r2SCAN gives Ru2PtAg [P3m1, #156] (at 12 GPa) a lattice constant a of 2.710 angstrom, a lattice parameter c of 26.77 angstrom, a mass per unit volume of 14.77 g cm⁻³, an average distance from each atom to its closest neighbor of 2.638 angstrom, a shortest Ag nearest-neighbour distance of 2.710 angstrom and a maximum first-shell bond length around silver of 2.848 angstrom.